formula & system & theory & remark & rhodium-oxygen distance in the activated complex (bond being broken) [Å] & Bader charge on the adsorbate in the transition state (net) [e] & E_ZPE(TS) − E_ZPE(IS) [eV] \\
\hline
surface reaction RhCl(CO)_ads → RhCl_ads + CO_ads on Rh(111) with an I precoverage of 4.0 × 10¹⁴ atoms/cm² & lateral cell area: 1.01 nm² & rev-vdW-DF2 & the barrier may be too high, as the path starts above the reactants' lowest state; the saddle has no imaginary mode on a rigid slab & 2.64 & -0.60 & -0.03 \\